Compound & Space group & Functional & Remark & Excess enthalpy over a mechanical mixture of P31m MgZn$_{5}$Se$_{4}$Te$_{2}$ and P31m MgHg$_{5}$Se$_{4}$Te$_{2}$ [meV per atom] \\
\hline
MgZn4HgSe4Te2 & Cm & WC & doubtful: it includes the strain energy of another functional's geometry & 5.031 \\